Calculated properties

Within r2SCAN + spin-orbit coupling + Boltzmann transport, L10 ZnPd (remark: the same calculation in r2SCAN missed its lab check) is found to have a phonon-limited electrical resistivity along a at 673 K of 11.7 μΩ·cm, a phonon-limited electrical resistivity along c at 673 K of 6.23 μΩ·cm and a direction-averaged phonon-limited resistivity at 673 K of 9.04 μΩ·cm. V3PN (No. 63) was studied in RPBE + Boltzmann transport (remark: the same calculation in r2SCAN missed its lab check; the phonons aren't converged; the mean free path is too short for Boltzmann transport to be reliable), where its phonon-limited electrical resistivity along a at 673 K equals 207 μΩ·cm, its electron-phonon resistivity at 673 K along [010] equals 316 μΩ·cm, its phonon-limited electrical resistivity along c at 673 K equals 145 μΩ·cm and its direction-averaged phonon-limited resistivity at 673 K equals 201 μΩ·cm. D022 VNi3 (I4/mmm) was studied in PBEsol + Boltzmann transport (remark: the same calculation in r2SCAN missed its lab check), where its phonon-limited electrical resistivity along a at 673 K equals 35.4 μΩ·cm, its phonon-limited electrical resistivity along c at 673 K equals 34.7 μΩ·cm and its direction-averaged phonon-limited resistivity at 673 K equals 35.2 μΩ·cm. hcp titanium was studied in PBEsol + Boltzmann transport (remark: the lattice has imaginary phonons at 295 K in one or more functionals; the mean free path is too short for Boltzmann transport to be reliable), where its phonon-limited electrical resistivity along a at 673 K equals 112 μΩ·cm, its phonon-limited electrical resistivity along c at 673 K equals 108 μΩ·cm and its direction-averaged phonon-limited resistivity at 673 K equals 111 μΩ·cm. Ta2N (P-3m1) was studied in RPBE + Boltzmann transport (remark: the same calculation in r2SCAN missed its lab check), where its phonon-limited electrical resistivity along a at 673 K equals 53.0 μΩ·cm, its phonon-limited electrical resistivity along c at 673 K equals 31.8 μΩ·cm and its direction-averaged phonon-limited resistivity at 673 K equals 43.4 μΩ·cm. NbAu2 (P6/mmm) was studied in r2SCAN + Boltzmann transport (remark: this method missed its lab check; the phonons aren't converged; the lattice has imaginary phonons at 295 K in one or more functionals), where its phonon-limited electrical resistivity along a at 673 K equals 63.7 μΩ·cm, its phonon-limited electrical resistivity along c at 673 K equals 39.1 μΩ·cm and its direction-averaged phonon-limited resistivity at 673 K equals 52.7 μΩ·cm. Within r2SCAN + Boltzmann transport, Pd2B (No. 58) (remark: this method missed its lab check) is found to have a phonon-limited electrical resistivity along a at 673 K of 24.6 μΩ·cm, an electron-phonon resistivity at 673 K along [010] of 18.3 μΩ·cm, a phonon-limited electrical resistivity along c at 673 K of 54.2 μΩ·cm and a direction-averaged phonon-limited resistivity at 673 K of 26.4 μΩ·cm. Within RPBE + Boltzmann transport, Ni2CaGe2 (No. 139) (remark: the same calculation in r2SCAN missed its lab check) is found to have a phonon-limited electrical resistivity along a at 673 K of 49.7 μΩ·cm, a phonon-limited electrical resistivity along c at 673 K of 42.9 μΩ·cm and a direction-averaged phonon-limited resistivity at 673 K of 47.2 μΩ·cm. Within RPBE + Boltzmann transport, Pd5Ca (No. 191) (remark: the same calculation in r2SCAN missed its lab check) is found to have a phonon-limited electrical resistivity along a at 673 K of 53.5 μΩ·cm, a phonon-limited electrical resistivity along c at 673 K of 41.3 μΩ·cm and a direction-averaged phonon-limited resistivity at 673 K of 48.7 μΩ·cm. SrAg2Ge2 (I4/mmm) was studied in PBEsol + Boltzmann transport (remark: the same calculation in r2SCAN missed its lab check), where its phonon-limited electrical resistivity along a at 673 K equals 35.2 μΩ·cm, its phonon-limited electrical resistivity along c at 673 K equals 18.8 μΩ·cm and its direction-averaged phonon-limited resistivity at 673 K equals 27.3 μΩ·cm. Within RPBE + Boltzmann transport, Ni3Sn (P63/mmc) (remark: the same calculation in r2SCAN missed its lab check) is found to have a phonon-limited electrical resistivity along a at 673 K of 46.0 μΩ·cm, a phonon-limited electrical resistivity along c at 673 K of 17.6 μΩ·cm and a direction-averaged phonon-limited resistivity at 673 K of 29.9 μΩ·cm. Within PBEsol + Boltzmann transport, CuNiSb2 (No. 164) (remark: the same calculation in r2SCAN missed its lab check) is found to have a phonon-limited electrical resistivity along a at 673 K of 17.5 μΩ·cm, a phonon-limited electrical resistivity along c at 673 K of 29.4 μΩ·cm and a direction-averaged phonon-limited resistivity at 673 K of 20.3 μΩ·cm. LuNi4B (P6/mmm) was studied in r2SCAN + spin-orbit coupling + Boltzmann transport (remark: the same calculation in r2SCAN missed its lab check), where its phonon-limited electrical resistivity along a at 673 K equals 66.5 μΩ·cm, its phonon-limited electrical resistivity along c at 673 K equals 25.8 μΩ·cm and its direction-averaged phonon-limited resistivity at 673 K equals 43.6 μΩ·cm. MoPt (Pmma) was studied in r2SCAN + Boltzmann transport (remark: this method missed its lab check), where its phonon-limited electrical resistivity along a at 673 K equals 37.1 μΩ·cm, its electron-phonon resistivity at 673 K along [010] equals 32.1 μΩ·cm, its phonon-limited electrical resistivity along c at 673 K equals 69.3 μΩ·cm and its direction-averaged phonon-limited resistivity at 673 K equals 41.3 μΩ·cm. AlTi2N MAX phase was studied in r2SCAN + Boltzmann transport (remark: this method missed its lab check), where its phonon-limited electrical resistivity along a at 673 K equals 42.9 μΩ·cm, its phonon-limited electrical resistivity along c at 673 K equals 65.0 μΩ·cm and its direction-averaged phonon-limited resistivity at 673 K equals 48.4 μΩ·cm. Within r2SCAN + spin-orbit coupling + Boltzmann transport, MgZn2-type Os2Sc (remark: the same calculation in r2SCAN missed its lab check; the mean free path is too short for Boltzmann transport to be reliable) is found to have a phonon-limited electrical resistivity along a at 673 K of 319 μΩ·cm, a phonon-limited electrical resistivity along c at 673 K of 125 μΩ·cm and a direction-averaged phonon-limited resistivity at 673 K of 210 μΩ·cm.